DFT results

Ti substituting for Al at the Σ3 (111)[1-10] symmetric tilt grain boundary in CsCl-type IrAl (one solute atom per 0.62 nm²) was studied in GGA-PBEsol (remark: not checked against measurements), where its solute binding energy at the most stable site relative to a substitutional site in bulk IrAl, negative if bound equals -0.85 eV.